Calculated properties

r2SCAN+rVV10 run on La₄Te₇ (P4̄2m, no. 111) finished: modulus of rigidity = 28.6 GPa, modulus of elasticity in tension = 73.1 GPa, Poisson's ratio (μ) = 0.28, crystallographic density D_x = 6.52 g/cm3, B = 54.5 GPa, A_U = 0.10
r2SCAN run on PbSrLi₂O₄ (I4̄2m, no. 121) finished: ΔH_f = -1.95 eV atom⁻¹
r2SCAN+rVV10 run on Ca(N2H4)2(BH4)2 (C2/m) finished: ratio of bulk modulus to shear modulus = 2.22, compressional wave velocity = 5.19 km s⁻¹, v_t = 2.75 km s⁻¹, Debye sound velocity v_D = 3.08 km s⁻¹, T_D = 461 K, minimum phonon thermal conductivity = 1.5 W/(m·K)
r2SCAN run on IrRuRh₂Se₈ (P2/m, no. 10) finished: real part of the dielectric function at 633 nm = 16, imaginary part of the dielectric function at 633 nm = 12